formula & space group & method & result \\
\hline
RbAg3Te2 & C2/m & r2SCAN+rVV10 & number of electrons in occupied 5p states per Te atom 4.9; occupied Te 5p band centre relative to the VBM -2.56 eV \\
LaBr₂F & #160 & r2SCAN+rVV10 & number of electrons in occupied 2p states per F atom 5.4; occupied F 2p band centre relative to the VBM -4.47 eV \\
TlGdCu₂F₈ & #97 & r2SCAN+U & number of electrons in occupied 4f states per Gd atom 7.0; occupied Gd 4f band centre relative to the VBM -2.41 eV; number of electrons in occupied 3d states per Cu atom 9.1; occupied Cu 3d band centre relative to the VBM -3.49 eV; number of electrons in occupied 2p states per F atom 5.6; occupied F 2p band centre relative to the VBM -3.29 eV \\
Y₂Ni₂Sn & #71 & DFT-r2SCAN & number of electrons in occupied 5p states per Sn atom 3.2; centre of gravity of the occupied Sn 5p states with respect to the Fermi energy -2.91 eV \\
NiAuZn₃ & #11 & DFT-r2SCAN & number of electrons in occupied 3d states per Ni atom 9.1; centre of gravity of the occupied Ni 3d states with respect to the Fermi energy -1.54 eV; number of electrons in occupied 5d states per Au atom 9.8; centre of gravity of the occupied Au 5d states with respect to the Fermi energy -5.21 eV; number of electrons in occupied 3d states per Zn atom 10; centre of gravity of the occupied Zn 3d states with respect to the Fermi energy -7.71 eV \\
Hf₂NiGe₂ & #12 & DFT-r2SCAN & number of electrons in occupied 5d states per Hf atom 3.2; centre of gravity of the occupied Hf 5d states with respect to the Fermi energy -2.66 eV; number of electrons in occupied 3d states per Ni atom 8.9; centre of gravity of the occupied Ni 3d states with respect to the Fermi energy -2.56 eV; number of electrons in occupied 4s states per Ge atom 1.3; centre of gravity of the occupied Ge 4s states with respect to the Fermi energy -9.76 eV \\
SrMg₂Sn₄ & #15 & DFT-r2SCAN & number of electrons in occupied 5s states per Sn atom 1.6; centre of gravity of the occupied Sn 5s states with respect to the Fermi energy -7.36 eV; number of electrons in occupied 5p states per Sn atom 3.2; centre of gravity of the occupied Sn 5p states with respect to the Fermi energy -2.80 eV \\
C₃H₅LiO₂ & #14 & r2SCAN+rVV10 & number of electrons in occupied 1s states per H atom 0.7; occupied H 1s band centre relative to the VBM -4.09 eV; number of electrons in occupied 2p states per C atom 2.7; occupied C 2p band centre relative to the VBM -3.94 eV; number of electrons in occupied 2p states per O atom 4.8; occupied O 2p band centre relative to the VBM -2.45 eV \\
Cd₃AsI₃ & #6 & r2SCAN+rVV10 & number of electrons in occupied 4d states per Cd atom 10; occupied Cd 4d band centre relative to the VBM -8.28 eV; number of electrons in occupied 4s states per As atom 1.8; occupied As 4s band centre relative to the VBM -10.03 eV; number of electrons in occupied 4p states per As atom 4.6; occupied As 4p band centre relative to the VBM -1.49 eV \\
Hf₃Fe₄As₄ & #6 & DFT-r2SCAN & number of electrons in occupied 4p states per As atom 3.8; centre of gravity of the occupied As 4p states with respect to the Fermi energy -4.46 eV \\
ordered Hf₀.₂₅Ti₀.₇₅Ga & #51 & DFT-r2SCAN & number of electrons in occupied 4p states per Ga atom 2.4; centre of gravity of the occupied Ga 4p states with respect to the Fermi energy -3.36 eV \\
La₃Rh₈Pd & #166 & DFT-r2SCAN & number of electrons in occupied 4d states per Pd atom 9.2; centre of gravity of the occupied Pd 4d states with respect to the Fermi energy -3.11 eV \\
NpS₂I₂ & #12 & r2SCAN+rVV10 & number of electrons in occupied 6d states per Np atom 2.3; number of electrons in occupied 5f states per Np atom 4.0; occupied Np 5f band centre relative to the VBM -0.77 eV; number of electrons in occupied 3p states per S atom 4.1; occupied S 3p band centre relative to the VBM -2.97 eV; number of electrons in occupied 5p states per I atom 5.2 \\
BaNi₂Si₂ & #139 & DFT-r2SCAN & number of electrons in occupied 5p states per Ba atom 6.0; centre of gravity of the occupied Ba 5p states with respect to the Fermi energy -13.60 eV; number of electrons in occupied 3d states per Ni atom 8.9; centre of gravity of the occupied Ni 3d states with respect to the Fermi energy -2.45 eV; number of electrons in occupied 3p states per Si atom 3.3; centre of gravity of the occupied Si 3p states with respect to the Fermi energy -3.09 eV \\
Sc₃Ag₂Sn & #65 & DFT-r2SCAN & number of electrons in occupied 5p states per Sn atom 3.4; centre of gravity of the occupied Sn 5p states with respect to the Fermi energy -2.79 eV \\
MgPd₄Al₃ & #123 & DFT-r2SCAN & number of electrons in occupied 4d states per Pd atom 9.4; centre of gravity of the occupied Pd 4d states with respect to the Fermi energy -3.90 eV; number of electrons in occupied 3p states per Al atom 2.3; centre of gravity of the occupied Al 3p states with respect to the Fermi energy -3.96 eV \\
LiNbAs₂O₇ & #1 & DFT-r2SCAN & number of electrons in occupied 2p states per O atom 4.9; occupied O 2p band centre relative to the VBM -2.78 eV \\
K₃Nb₂S₁₁ & #15 & r2SCAN+rVV10 & number of electrons in occupied 3p states per K atom 6.0; occupied K 3p band centre relative to the VBM -13.38 eV; number of electrons in occupied 4d states per Nb atom 3.9; number of electrons in occupied 3p states per S atom 4.4; occupied S 3p band centre relative to the VBM -2.98 eV \\
C18H14ClNO4 & P-1 & r2SCAN+rVV10 & number of electrons in occupied 2p states per C atom 2.7; occupied C 2p band centre relative to the VBM -4.98 eV; number of electrons in occupied 1s states per H atom 0.7; occupied H 1s band centre relative to the VBM -5.66 eV; number of electrons in occupied 2p states per O atom 4.5; occupied O 2p band centre relative to the VBM -4.19 eV \\
YZn₉In₂ & #166 & DFT-r2SCAN & number of electrons in occupied 5p states per In atom 2.9; centre of gravity of the occupied In 5p states with respect to the Fermi energy -3.83 eV \\
Hf₃Mn₄P₄ & #71 & DFT-r2SCAN & number of electrons in occupied 5d states per Hf atom 3.3; centre of gravity of the occupied Hf 5d states with respect to the Fermi energy -3.37 eV; number of electrons in occupied 3d states per Mn atom 5.9; centre of gravity of the occupied Mn 3d states with respect to the Fermi energy -2.45 eV; number of electrons in occupied 3p states per P atom 3.8; centre of gravity of the occupied P 3p states with respect to the Fermi energy -5.07 eV \\
Li₂FePuO₆ & #146 & r2SCAN+U & number of electrons in occupied 2p states per O atom 4.7; occupied O 2p band centre relative to the VBM -2.36 eV \\
LaCu3Zn2 & Cmmm & DFT-r2SCAN & number of electrons in occupied 3d states per Zn atom 10; centre of gravity of the occupied Zn 3d states with respect to the Fermi energy -7.37 eV \\
Ag₇Zn₃ & #12 & DFT-r2SCAN & number of electrons in occupied 4d states per Ag atom 9.9; centre of gravity of the occupied Ag 4d states with respect to the Fermi energy -5.11 eV; number of electrons in occupied 3d states per Zn atom 10; centre of gravity of the occupied Zn 3d states with respect to the Fermi energy -7.75 eV \\